We ran DFT-PBE on monoclinic GeSi5 in No. 12 (uniaxial strain ∥ [001]: -0.5%) and found that its strain energy is 0.316 meV atom⁻¹ and its σ_uniaxial (tensile > 0) is -0.969 GPa.

When rhombohedral Ti4MoN5 in No. 166 (uniaxial strain ∥ [0001]: +1.5%) is calculated with PET-OMAD-S (machine-learned potential), the strain energy is 1.544 meV atom⁻¹ and the σ_uniaxial (tensile > 0) is 3.541 GPa.

When orthorhombic Pb2ZrSnO6 in No. 25 (uniaxial strain ∥ [100]: +0.75%) is calculated with DFT (r2SCAN), the strain energy is 0.452 meV atom⁻¹ and the σ_uniaxial (tensile > 0) is 1.583 GPa.

We ran BLYP on Ruddlesden-Popper Ba2SnO4 in I4/mmm (+3% biaxial strain in the (110) plane, other dimensions held) and found that its strain energy is 20.66 meV atom⁻¹ and its average in-plane stress (tensile positive) is 5.659 GPa.

We ran PET-OMat-S (machine-learned potential) on RuWO5 in Amm2 (+1.5% biaxial strain in the (100) plane) and found that its strain energy is 8.331 meV atom⁻¹ and its average in-plane stress (tensile positive) is 6.240 GPa.

When monoclinic ordered Mg0.25Zn0.75O in No. 8 (biaxially strained by +1.2% in the (100) plane) is calculated with DFT-PBEsol, the strain energy is 2.100 meV atom⁻¹ and the average in-plane stress (tensile positive) is 2.366 GPa.

When 2H-LiNbS2 in No. 194 (uniaxial strain ∥ [11-20]: -3.6%) is calculated with CHGNet 0.3.0 (machine-learned potential), the strain energy is 4.528 meV atom⁻¹ and the σ_uniaxial (tensile > 0) is -2.751 GPa.

When rock-salt LiCl in Fm-3m (-1% biaxial strain in the (110) plane) is calculated with PET-OMAD-S (machine-learned potential), the strain energy is 0.774 meV atom⁻¹ and the average in-plane stress (tensile positive) is -0.794 GPa.

When orthorhombic VW2NbS8 in No. 25 (biaxially strained by -1.5% in the (010) plane) is calculated with PBE+D3(BJ), the strain energy is 6.751 meV atom⁻¹ and the average in-plane stress (tensile positive) is -4.044 GPa.

When tetragonal Cu2OSe in No. 115 (biaxially strained by +1.6% in the (001) plane) is calculated with PET-OMat-S (machine-learned potential), the strain energy is 2.598 meV atom⁻¹ and the average in-plane stress (tensile positive) is 1.718 GPa.

We ran MACE-MPA-0 (machine-learned potential) on monoclinic BiSb3Se2Te4 in No. 8 (biaxially strained by +0.8% in the (001) plane) and found that its strain energy is 0.417 meV atom⁻¹ and its average in-plane stress (tensile positive) is 0.240 GPa.

When LaBiO3 in R3c (-1% uniaxial strain along [0001]) is calculated with SevenNet-l3i5+D3(BJ) (machine-learned potential), the strain energy is 0.221 meV atom⁻¹ and the σ_uniaxial (tensile > 0) is -0.424 GPa.